HSE gives interstitial O close to the interfaces between SiO2 and both polar basal faces of 4H-SiC (model 3) (1.0 Å from interface 1 on the amorphous SiO2 side, Si face (0001) of 4H-SiC, q = 0: 2 Si bonds, q = -2: 2 Si bonds) (remark: one site in one model; one charge is only metastable; the defect moves or rebonds away from this site; this method missed its lab check; includes rebonding) a mass-weighted displacement ΔQ between the charge states (0/-2) of 6.7 amu^½ Å. rev-vdW-DF2 predicts that SiH3Cl* → SiH3* + Cl* on Br-precovered, Si-terminated tetragonal MoSi2(112) (6.5 Br/nm²) (in-plane cell area 1.24 nm²) (remark: this method missed its lab check on clean surfaces' barriers; the surface itself rearranges; the layer has a lower arrangement that the search missed; the barrier may be too high, as the path starts above the reactants' lowest state; the layer rearranges into a higher form than its reference, and a lower one may exist) has an activation barrier from the adsorbed reactant of 2.02 eV. transition-state theory on PBEsol gives an isolated Ta adatom on strained Au(111) (in-plane εxx = εyy = −1.5%) (remark: not checked against measurements; the adatom is metastable, as it's lower once it enters or rearranges the surface; the prefactor is assumed, and may be tenfold off) a rate per path of exchange with a surface atom (25 °C) of 1e+09 s⁻¹, a rate per path of exchange with a surface atom (100 °C) of 7.3e+09 s⁻¹, a rate per path of exchange with a surface atom (250 °C) of 7.6e+10 s⁻¹ and a rate per path of exchange with a surface atom (400 °C) of 3e+11 s⁻¹. HISS gives the Hf_Ga–V_Ga complex in monoclinic gallia (Ga sites with 4 O ligands, mean bond length 1.84 Å, and 4 O ligands, mean bond length 1.84 Å, net spin moment 1 μB when the charge is -1 and 0 μB when it is -2, metastable geometry at charge -1) (remark: it has rearranged away from the named sites; one charge is never the lowest (negative U); the host also self-traps holes; such barriers missed their lab check, and real ones can be far lower) a Marcus capture barrier (hole capture at charge -2) of 0.07 eV. PBEsol ΔSCF on r²SCAN+rVV10 geometries predicts that an O atom (bonded to C, and to Hf of the surface) of intact adsorbed CF3COOH on bare monoclinic HfO2(-111) (coverage 0.76 per nm²) (remark: its lab check passed, but had no case like this; at best metastable, as a reacted form is lower; a bond of the surface opens) has a core-level O 1s binding energy (from the vacuum level of the adsorbate-free surface, calibrated to one measured line) of 536.80 eV and a core-level O 1s binding-energy shift (relative to the substrate's own line) of 1.15 eV. r²SCAN-D4/SMD//B3LYP-D4 predicts that the aqueous oxidation of the Si-H bond of SiH(CH3)2-H (a cluster model of hydrogen-rich SiC or SiCO) by H2O2 (+3 explicit H2O, 1 M etchant, 1-step oxidation) (remark: this method missed its lab check) has a Gibbs energy of the reactant complex relative to the separated reactants (25 °C) of 26.6 kJ/mol, a Gibbs energy of the transition state relative to the separated reactants (Si-O forms, H-O forms, Si-H breaks and O-O breaks, 25 °C) of 113.0 kJ/mol and a Gibbs energy of the product complex relative to the separated reactants (25 °C) of -413.2 kJ/mol. DD-PBE0 on HSE06 geometries gives the Mg_Ti–Mg_Ti complex in rutile (titania) (charge -1, spin 1/2, about C1 symmetry, nucleus: O with 1 O at 1.32 Å, 2 Mg at 2.03 to 2.25 Å and 1 Ti at 2.56 Å, 1.32 Å from the atom with the most spin) (remark: this charge is never the stable one) an isotropic ¹⁷O hyperfine coupling a of -30.2 MHz, an axial ¹⁷O hyperfine coupling b (A∥ = a + 2b) of -76.9 MHz and a net spin on the atom (in its Voronoi cell) of 0.436 electrons. r²SCAN gives a Ga atom (neighbours O at 1.87, 1.90, 2.00 and 2.12 Å; H at 1.57 Å; nearest metal Ga at 3.00 Å; 1.57 Å from the defect) at interstitial H (charge -1; as H on metal; nearest metals Ga at 1.6 Å, Ga at 2.3 Å, Ga at 2.4 Å, Ga at 2.8 Å and Ga at 3.0 Å) in amorphous indium-gallium oxide (1:5 In:Ga) (remark: not checked against measurements; a learned potential made the glass; usually not the lowest form at this charge; without the cell's charged background, about 0.2 eV higher per unit of positive charge; with the core hole its sign may differ) an initial-state Ga 1s binding-energy shift (relative to its element's mean in the defect-free film) of -0.27 eV and an initial-state Ga 1s binding-energy shift (relative to the same atom without the defect) of -0.23 eV. ωB97M-V/SMD//B3LYP-D4 gives the wet-etch step in which H3PO4 in water breaks the Al-As bond of the AlAs cluster model Al(OH)2(H2O)-AsH2 (1 M etchant, 3 more waters treated explicitly, bond from the metal to the incoming group forms first) (remark: this method missed its lab check; includes the metal's uptake of water; the metal may hold too few waters) an electronic energy of the reactant complex relative to the separated reactants of -99.5 kJ/mol, an electronic energy of the first transition state relative to the separated reactants (Al-O forms) of -53.7 kJ/mol, an electronic energy of the first intermediate relative to the separated reactants (with the bond whole and a new group other than water on the metal) of -84.0 kJ/mol, an electronic energy of the second transition state relative to the separated reactants (2 H transfers) of -65.7 kJ/mol, an electronic energy of the second intermediate relative to the separated reactants (with the bond whole and a new group other than water on the metal) of -132.7 kJ/mol and an electronic energy of the third transition state relative to the separated reactants (H transfer) of -71.2 kJ/mol. rev-vdW-DF2 predicts that the band of the antisymmetric N-C stretch of CH3 bonded to N (mixed with the antisymmetric Si-O stretch of O bonded to two Si; the lower in wavenumber of 2 such; one mode per cell) at the reacting site after the step O-H* + SiMe2(NMe2)2 → O-SiMe(NMe2)2* + CH4 on amorphous SiO2 with 4.1 OH per nm² (1.5 nm² cell) (remark: one small patch, and a learned potential made the glass; the product may have lower forms) has a mean length of the stretching bonds of 1.478 Å. transition-state theory on HSE06-D3(BJ)//r²SCAN+rVV10 predicts that the etch step *OH + *OH → *O + H2O(g) (H2O forming from OH and a neighbouring OH; once the site has reacted with 2 HF) on bare amorphous Al2O3 (at a site with one O that starts bonded to H at 0.97, Al at 1.86 and Al at 1.87 Å, whose 0.97 Å bond breaks, 1.11 nm² cell) (remark: not checked against measurements; one patch of a glass that a learned potential made; the initial surface may have a lower form; the products lie above the transition state) has a log10 of the rate constant of crossing the barrier in s⁻¹ (25 °C) of -11.7, a log10 of the rate constant of crossing the barrier in s⁻¹ (250 °C) of -1.0 and a log10 of the rate constant of crossing the barrier in s⁻¹ (600 °C) of 4.6. r²SCAN with half a core hole gives an O atom (neighbours Ga at 1.90 Å (which has 4 O), Ga at 1.98 Å (5 O), In at 2.20 Å (5 O), In at 2.23 Å (5 O); 2.24 Å from the defect) at an O vacancy (charge +2; the missing O was bonded to 3 In; nearest metals In at 1.9 Å, In at 2.3 Å, In at 2.3 Å, Ga at 3.0 Å and Ga at 3.5 Å) in InGaZnO4 quenched into the amorphous state at 3 K ps⁻¹ (remark: such values missed their lab check; a learned potential made the glass) a shift of the onset of the O K-edge absorption (relative to the same atom without the defect) of -0.04 eV and a shift of the centroid of the O K-edge absorption (relative to the same atom without the defect) of -0.45 eV. r²SCAN predicts that B on C's site next to interstitial H in C [Fd-3m] (net spin 0 μB at charge 0 and 1 μB at charge -1) (remark: the pair isn't bound at some charges; this method missed its lab check) has a transition level above valence band (0/-1) of 3.52 eV and a transition level below conduction band (0/-1) of 0.84 eV. LAK on r²SCAN geometries gives an O atom (bonded to 2 In and 2 Zn; 3.55 Å from the defect) at an O vacancy holding two H (charge +2; as one H on metal and a hydroxyl; the missing O was bonded to 1 In and 3 Zn; nearest metals Zn at 1.7 Å, In at 1.9 Å, Zn at 2.2 Å, Zn at 2.7 Å and In at 3.3 Å) in amorphous In-Zn oxide (In:Zn = 1:2) (remark: such values missed their lab check; a learned potential made the glass) a quadrupole coupling C_Q of ¹⁷O of 2.93 MHz. r²SCAN+rVV10 predicts that an isolated Bi atom adsorbed at the B-type ledge of Ag(111) (triangular microfacet geometry) has an energy at the step's foot relative to the terrace of -0.613 eV. r²SCAN gives the C_As–Te_As complex in zincblende aluminium arsenide (charge 0, Cs symmetry, local vibrational mode: the 12th highest of 13 found about its light atoms, mostly of atoms other than the defect's C, in a phonon gap) (remark: its lab check passed, but had no case like this; further local modes may be missing) a harmonic wavenumber of 259 cm-1 and a harmonic wavenumber (¹³C in place of ¹²C at the defect's C) of 258 cm-1.